Task: estimate the PET-OMAD-S (machine-learned potential) result for orthorhombic ordered ZnS₀.₂₅Te₀.₇₅ (Amm2).
Answer: mean phonon thermal conductivity κph at a temperature of 300 K 8.300 W m-1 K-1 and orientation-averaged phonon thermal conductivity at 300 K for isotopically pure material 8.587 W m-1 K-1